{"compound": "tetragonal Nb5VW4", "space_group": "P4/mmm", "method": "r2SCAN", "bulk modulus [GPa]": 207}
{"compound": "monoclinic C7H2Cl3N", "space_group": "P21/c", "method": "r²SCAN+rVV10", "nearest neighbours (C–H) [Å]": 1.08, "nearest neighbours (C–N) [Å]": 1.17, "nearest neighbours (C–C) [Å]": 1.38, "nearest neighbours (C–Cl) [Å]": 1.71}
{"compound": "tetragonal MgPt5Si", "space_group": "P4/mmm", "method": "r2SCAN", "electrons per atom (filled shells, Pt 5d)": 9.1, "band centre from the Fermi level (filled shells, Pt 5d) [eV]": -3.19, "electrons per atom (filled shells, Si 3p)": 2.8, "band centre from the Fermi level (filled shells, Si 3p) [eV]": -4.88}
{"compound": "MoAl5", "space_group": "R-3c", "method": "r2SCAN", "wavelength (dip in reflectance) [nm]": 520, "reflectance (dip in reflectance) [%]": 52}